First-principles data

DFT-r2SCAN run on β-Si3N4, vacancy-Ti pair (V_N–Ti_Si), charge +3, on the N site with 3 Si at 1.73 Å, atom: Si with 3 N at 1.66 Å, 2.4 Å from the defect finished: ground-state partial charge on silicon from Bader analysis = 2.96 e, shift in the QTAIM atomic charge of Si from its value in the defect-free crystal = -0.12 e
r2SCAN on r2SCAN+rVV10 geometries run on hydroxylated wz-ZnO(0001) (5.6 μ-OH nm⁻²), Si atom (in Cl5Si2; bonded to 3 Cl and Si) of reacted Si2Cl6 (split into Cl5Si2 (on O) and Cl (on Zn)), surface coverage 0.92 nm⁻² (remark: the slab has an unscreened polarization field; other products may be lower) finished: Bader effective charge of silicon in the ground state = 1.88 e, Bader atomic charge q(Si) in the core-hole final state, hole charge counted = 1.32 e, screening electrons gained by the adsorbate with the core hole (Bader count, which overstates charge transfer) = 0.18
r2SCAN on r2SCAN+rVV10 geometries run on α-cristobalite SiO2 (101) with silanol number αOH = 4.9 nm⁻² (single silanols), Si atom (in C6H18ClInSbSi2; bonded to 3 C and Sb; one of 2 alike) of the adsorbed product of the step O-InCl2* + Sb(SiMe3)3 → O-InCl(Sb(SiMe3)2)* + SiMe3Cl (earlier: InCl3 monomer binds at O-H and loses Cl as HCl), surface coverage 0.61 nm⁻² (remark: the product may have lower forms) finished: Bader effective charge of silicon in the ground state = 2.29 e
r2SCAN on r2SCAN+rVV10 geometries run on HfO2(-111) (monoclinic, clean surface), Si atom (in CH3Cl2Si; bonded to C and 2 Cl, and to O of the surface) of reacted SiMeCl3 (split into CH3Cl2Si (on Hf and O) and Cl (on Hf)), surface coverage 0.76 nm⁻² (remark: other products may be lower) finished: Bader effective charge of silicon in the ground state = 2.92 e, Bader atomic charge q(Si) in the core-hole final state, hole charge counted = 2.41 e, screening electrons gained by the adsorbate with the core hole (Bader count, which overstates charge transfer) = 0.31
DFT-r2SCAN run on 4H-SiC [P63mc], P on C's site next to vanadium (V, which isn't a vacancy) on Si's site, 4H polytype, charge +2, on the C site with 4 Si at 1.89 Å and the Si site with 4 C at 1.88 to 1.89 Å finished: q_Bader(Si) for one atom 5.5 Å from the defect center = 2.71 e
r2SCAN on r2SCAN+rVV10 geometries run on bare C54-TiSi2(001), Si atom (in C3H9Si; bonded to 3 C, and to Si and Ti of the surface) of reacted SiMe3(OMe) (split into C3H9Si (on Si and Ti) and CH3O (on Ti)), coverage 0.64 per nm² (remark: the thin slab distorts; the surface is metastable, as it has a lower form; other products may be lower) finished: Bader effective charge of silicon in the ground state = 1.92 e, Bader atomic charge q(Si) in the core-hole final state, hole charge counted = 0.98 e, screening electrons gained by the adsorbate with the core hole (Bader count, which overstates charge transfer) = 0.93
r2SCAN on r2SCAN+rVV10 geometries run on Si(100)-(2×1), with one H on each dimer atom, surface Si atom (bonded to 4 Si, and to Cu of the adsorbate; 1.1 Å below the adsorbate-free surface's top heavy atom) beside the adsorbed product of the step Si-H* + Cu(dmap)2 → Si-Cu(dmap)* + Hdmap (dmap = 1-dimethylamino-2-propoxo), coverage 0.85 per nm² (remark: the product may have lower forms) finished: Bader effective charge of silicon in the ground state = -0.01 e, Bader atomic charge q(Si) in the core-hole final state, hole charge counted = -1.32 e